{"formula": "thermal ALD of Ru on Ru(0001) using RuOF₄ and SiH(CH₃)₃", "case": "doses: 10 Pa for 2 s then 100 Pa for 10 s, with 5 s purges", "xc": "a mean-field microkinetic model on RPBE//rev-vdW-DF2 (worse than guessing on published processes)", "remark": "this model missed its lab check; some by-products' volatility is assumed; no growth of Ru, with solid C favoured; that may be false, as this functional puts deposition too far uphill", "net Ru growth per cycle (200 °C) [atoms/nm²]": 0.00}